Simulation summary

amorphous HfO2 with 6.7 OH per 100 Å² of surface, reaction O-H* + Hf(NO3)4 → O-Hf(NO3)3* + HNO3 at a full inhibitor layer of aniline (bound by aniline + OH* → C6H6N* + H2O; 4.2 per nm²), less one molecule per cell,, 1.19 nm² surface unit cell, gas-phase pressure of 10 Pa
functional: transition-state theory on r2SCAN+rVV10
remark: not checked against measurements; from a constrained structure, not a true saddle; one patch of a glass that a learned potential made; with estimated vibrations
log10 of the net rate per site in s⁻¹, ignoring competing reactions (150 °C): 0.0
log10 of the net rate per site in s⁻¹, ignoring competing reactions (250 °C): -0.8
log10 of the net rate per site in s⁻¹, ignoring competing reactions (350 °C): -1.2